DFT results

r²SCAN on r²SCAN+rVV10 geometries gives a slab model of the orthorhombic Pca21 ZrO2 (100) surface (free-standing, 6 cation layers) (polar axis c, 1×2 cell, bare, 1 Ta for Zr and 1 N for O per 51 Å² cell, dopants in the outermost cation layer) (remark: the same calculation in r2SCAN+rVV10 missed its lab check; the doped film is only metastable with the dopants in the middle) a segregation energy relative to the film midplane, with E_seg < 0 meaning segregation is favourable of -0.544 eV per Ta.